We ran rev-vdW-DF2 on the band of the bend of SiH bonded to three Si (6 modes per cell) at the reacting site before the step N-H* + HfCl4 → N-HfCl3* + HCl on Si(100)-(2×1), with one NH2 and one H on each dimer, and every NH2 on the same side of the row (1.2 nm² cell) and found that its intensity-weighted average harmonic wavenumber is 589 cm-1.
We ran r²SCAN on a carbon interstitial in β-Ga2O3 (charge +4, Cs symmetry, local vibrational mode: the 4th highest of 4 found about its light atoms) (remark: its lab check passed, but had no case like this; further local modes may be missing; may lie within the host's longitudinal optical band) and found that its harmonic frequency ω is 852 cm-1 and its vibrational frequency in the harmonic approximation with the defect's C labelled as ¹³C rather than ¹²C is 829 cm-1.
When C on Si's site next to Sc on Si's site in 4H-SiC (space group P63mc) (4H polytype, charge 0, Cs symmetry, local vibrational mode: the 2nd highest of 4) is calculated with RPBE at r2SCAN's lattice (remark: may lie within the host's longitudinal optical band), the harmonic frequency ω is 982 cm-1.
We ran rev-vdW-DF2 on the band of the C-C stretch of CH bonded to two C and Hf (mixed with the bend of CH bonded to two C and Hf; C-C stretch of CH3 bonded to C; the 3rd highest in wavenumber of 3 such; one mode per cell) at the reacting site after the step N-H* + Hf(MeCp)2Me(OMe) → N-Hf(MeCp)2(OMe)* + CH4 on β-Si3N4(0001) with NH2 and NH coverages of 6.0 and 6.0 nm⁻² (lateral cell size 1.5 nm²) (remark: such values missed their lab check in r2SCAN+rVV10; the product may have lower forms) and found that its harmonic frequency ω is 1240 cm-1.
When the complex formed by a silicon substitutional on hafnium and a copper interstitial in monoclinic HfO2 (charge +1, C1 symmetry, local vibrational mode: the only one, mainly a stretch of O-Si) is calculated with r²SCAN (remark: its lab check passed, but had no case like this; the structure may be metastable in r2SCAN; may lie within the host's longitudinal optical band), the harmonic frequency ω is 848 cm-1 and the harmonic wavenumber for ²⁸Si → ³⁰Si isotopic substitution at the Si atom of the defect is 840 cm-1.
When a loss peak (mostly the O-H stretch of hydrogen-bonded OH bonded to Si; the higher in wavenumber of 2 such) in the infrared difference spectrum (after less before, reacting groups only, field normal to the surface, 20 cm-1 line width) of the step O-H* + HfCl4 → O-HfCl3* + HCl on amorphous SiO2 surface model (OH coverage = 4.1 nm⁻²) (lateral cell size 1.5 nm²) is calculated with r2SCAN+rVV10 (remark: such values missed their lab check in r2SCAN+rVV10; one small patch, and a learned potential made the glass; the product may have lower forms), the harmonic frequency ω is 3679 cm-1.
When the band of the Al-N stretch of NH2 bonded to Al (mixed with the motion of the slab's own bonds; 2 modes per cell) at the reacting site before the step N-H* + Hf(NEtMe)4 → N-Hf(NEtMe)3* + HNEtMe on (NH2 + H)/AlN(10-10) at full coverage (one NH2 atop each surface Al, one H atop each surface N) (lateral cell size 0.9 nm²) is calculated with r2SCAN+rVV10, the intensity-weighted average harmonic wavenumber is 716 cm-1 and the harmonic freq. (deuterated, H → D) is 689 cm-1.
We ran rev-vdW-DF2 on the band of the Ge-H stretch of GeH bonded to two Ge and Si (mixed with the Ge-H stretch of GeH bonded to Ge and two Si; one mode per cell) on Si0.5Ge0.5(100), with OH on each dimer's Si and H on its Ge, on alternate sides of the row (lateral cell size 1.2 nm²) (remark: one random arrangement of the alloy) and found that its harmonic frequency ω is 1965 cm-1.
When C on Al's site next to interstitial O in α-Al2O3 (space group R-3c) (charge -3, C1 symmetry, local vibrational mode: the 2nd highest of 3, mainly a stretch of O-C) is calculated with PBEsol at r2SCAN's lattice (remark: its lab check passed, but had no case like this), the harmonic frequency ω is 1533 cm-1.
We ran ωB97X-D3(BJ) on gaseous SnOBr (name: bromooxotin) and found that its harmonic wave number ν̃ of vibration 1 of 3 in order of increasing energy is 114 cm-1, its harmonic wave number ν̃ of vibration 2 of 3 in order of increasing energy is 261 cm-1 and its harmonic wave number ν̃ of vibration 3 of 3 in order of increasing energy is 578 cm-1.
We ran PBEsol on the band of the torsion of OH2 bonded to Ga (mixed with the torsion of OH bonded to Ga; the 3rd highest in wavenumber of 3 such; one mode per cell) on GaN(0001) with a full mixed monolayer on the first-layer Ga atoms (75% OH, 25% H2O) (lateral cell size 1.0 nm²) (remark: the slab has an unscreened polarization field) and found that its harmonic frequency ω is 823 cm-1.
We ran PBEsol on the complex formed by a hydrogen interstitial and a hydrogen interstitial in 2H-WS2 (space group P63/mmc, hexagonal) (2H polytype, at the measured lattice, charge 0, C2h symmetry, local vibrational mode: the 3rd highest of 5, mainly a rattling of the whole H2 molecule) and found that its harmonic frequency ω is 637 cm-1.
We ran ωB97X-D3(BJ) on gaseous TiOI⁺ (singlet, cation of: iodooxotitanium) and found that its harmonic wave number ν̃ of vibration 1 of 3 in order of increasing energy is 191 cm-1, its harmonic wave number ν̃ of vibration 2 of 3 in order of increasing energy is 369 cm-1 and its harmonic wave number ν̃ of vibration 3 of 3 in order of increasing energy is 1190 cm-1.
We ran RPBE at r2SCAN's lattice on the complex formed by a carbon substitutional on oxygen and a nitrogen substitutional on oxygen in bixbyite In2O3 (charge +3, C1 symmetry, local vibrational mode: the 2nd highest of 7) (remark: its lab check passed, but had no case like this) and found that its harmonic frequency ω is 1182 cm-1.
When the complex formed by a nitrogen substitutional on oxygen and an indium vacancy in ZnGaInO4 (space group P2/m, monoclinic) (Ga and Zn ordered in rows, charge +2, C1 symmetry, local vibrational mode: the highest of 3) is calculated with RPBE at r2SCAN's lattice (remark: its lab check passed, but had no case like this), the harmonic frequency ω is 1215 cm-1.
When the oxygen self-interstitial in rutile SnO2 (space group P42/mnm, tetragonal) (charge 0, C2 symmetry, local vibrational mode: the only one, mainly a stretch of O-O) is calculated with PBEsol at r2SCAN's lattice (remark: its lab check passed, but had no case like this), the harmonic frequency ω is 887 cm-1.
We ran HSE06 at r2SCAN's lattice on the complex formed by a nitrogen substitutional on oxygen and a hydrogen interstitial in zircon-type HfSiO4 (charge +2, C1 symmetry, local vibrational mode: the highest of 4, mainly a stretch of N-H) and found that its harmonic frequency ω is 3331 cm-1.
When gaseous Re(OH)⁻ (sextet, anion of: hydroxorhenium) is calculated with ωB97X-D3(BJ), the harmonic wave number ν̃ of vibration 1 of 3 in order of increasing energy is 460 cm-1, the harmonic wave number ν̃ of vibration 2 of 3 in order of increasing energy is 564 cm-1 and the harmonic wave number ν̃ of vibration 3 of 3 in order of increasing energy is 3852 cm-1.
When the band of the skeletal bend at N bonded to two C and Hf (mixed with the torsion of CH3 bonded to C; skeletal bend at Hf bonded to Ge and three N; the 3rd highest in wavenumber of 3 such; one mode per cell) at the reacting site after the step Ge-H* + Hf(NEtMe)4 → Ge-Hf(NEtMe)3* + HNEtMe on Ge(100)-(2×1), with one H on each dimer atom (1.3 nm² cell) is calculated with rev-vdW-DF2 (remark: the product may have lower forms), the harmonic frequency ω is 305 cm-1.
We ran ωB97X-D3(BJ) on gaseous TiCl3⁻ (triplet, anion of: titanium trichloride) and found that its harmonic wave number ν̃ of vibration 1 of 6 in order of increasing energy is 79 cm-1, its harmonic wave number ν̃ of vibration 2 of 6 in order of increasing energy is 88 cm-1, its harmonic wave number ν̃ of vibration 3 of 6 in order of increasing energy is 99 cm-1, its harmonic wave number ν̃ of vibration 4 of 6 in order of increasing energy is 280 cm-1, its harmonic wave number ν̃ of vibration 5 of 6 in order of increasing energy is 352 cm-1 and its harmonic wave number ν̃ of vibration 6 of 6 in order of increasing energy is 400 cm-1.
When gaseous AlBrI2 (name: bromodiiodoaluminium) is calculated with ωB97X-D3(BJ), the harmonic wave number ν̃ of vibration 1 of 6 in order of increasing energy is 68 cm-1, the harmonic wave number ν̃ of vibration 2 of 6 in order of increasing energy is 77 cm-1, the harmonic wave number ν̃ of vibration 3 of 6 in order of increasing energy is 157 cm-1, the harmonic wave number ν̃ of vibration 4 of 6 in order of increasing energy is 193 cm-1, the harmonic wave number ν̃ of vibration 5 of 6 in order of increasing energy is 468 cm-1 and the harmonic wave number ν̃ of vibration 6 of 6 in order of increasing energy is 501 cm-1.
We ran PBEsol at r2SCAN's lattice on the complex formed by a nitrogen substitutional on oxygen and a hydrogen interstitial in monoclinic ZrO2 (charge +2, at a 3-fold site of O, C1 symmetry, local vibrational mode: the 3rd highest of 3, mainly a stretch of O-N) (remark: its lab check passed, but had no case like this) and found that its harmonic frequency ω is 894 cm-1.